First-principles data

We ran r2SCAN meta-GGA on Al2In2NSb3 [Pmm2] and found that its electronic density of states near the Fermi level (within about 0.2 eV) is 0.096 states/eV per atom.

When PbBeMgGeAs4 [C2] is calculated with r2SCAN meta-GGA (remark: doubtful), the me* is 0.18 m0.

We ran HSE06 hybrid DFT on Rb2ScSbSe4 [P2/m] and found that its calculated VBM–CBM gap is 1.8 eV.

When PtNi [P2/m] (under uniaxial strain of +1% in the [001] direction) is calculated with DFT (PBEsol), the unit cell dimension a is 6.415 Å, the length of lattice vector b is 2.666 Å, the cell length c is 9.073 Å, the density ρ is 16.30 g cm⁻³, the average nearest-neighbor distance is 2.556 Å and the minimum first-shell coordination distance d_min of Pt is 2.523 Å.